{"formula": "a-InGaZnO4 cooled at a rate of 3 × 10¹² K/s", "case": "O atom (bonded to 1 In and 2 Zn; 3.76 Å from the defect) at an O vacancy (charge +2; the missing O was bonded to 1 In, 1 Ga and 2 Zn; nearest metals Zn at 2.1 Å, Zn at 2.3 Å, In at 2.5 Å, Zn at 3.0 Å and Ga at 3.1 Å)", "xc": "LAK on r2SCAN geometries", "remark": "such values missed their lab check; a learned potential made the glass; includes a lasting rearrangement of the glass", "C_Q(¹⁷O) [MHz]": 2.75}